FeAl<sub>6</sub>Si<sub>2</sub> in P-62m, no. 189 / r²SCAN / net spin moment: 0.0 Bohr magnetons per atom
TiAg3 in Pmmn / r²SCAN / net spin moment: 0.0 Bohr magnetons per atom
Y<sub>4</sub>CoGa<sub>12</sub> in Im-3m, no. 229 / revTPSS / net spin moment: 0.0 Bohr magnetons per atom
one-dimensional long-period superstructure PdCu<sub>3</sub> in P4/mmm, no. 123 / r2SCAN-L / net spin moment: 0.0 Bohr magnetons per atom
Sc<sub>3</sub>CrO<sub>6</sub> in R-3, no. 148 / r²SCAN (remark: the magnetic order is undecided) / net spin moment: 0.3 Bohr magnetons per atom
M-DyNbO<sub>4</sub> / HSE06 (remark: 4f moments left out) / net spin moment: 0.0 Bohr magnetons per atom
ordered GaSe<sub>0.75</sub>S<sub>0.25</sub> in Cm, no. 8 / r2SCAN+rVV10 / net spin moment: 0.0 Bohr magnetons per atom
Hf<sub>4</sub>FeSn<sub>2</sub> in I4/mcm, no. 140 / r²SCAN / net spin moment: 0.0 Bohr magnetons per atom